First-principles data

At the r2SCAN level, substitutional Ta on the Hg site (Ta<sub>Hg</sub>) in stannite-type Cu<sub>2</sub>HgSiTe<sub>4</sub> (site fraction 1/5) shows a calculated HOMO-LUMO energy gap ΔE<sub>HL</sub> of 0.000 eV.
At the HISS level, substitutional Pt on the Pd site (Pt<sub>Pd</sub>) in SrPdBi<sub>2</sub>O<sub>6</sub> in No. 146 (site fraction 1/4) shows a calculated max. energy gap near E<sub>F</sub> of 2.935 eV and a calculated HOMO-LUMO energy gap ΔE<sub>HL</sub> of 2.935 eV.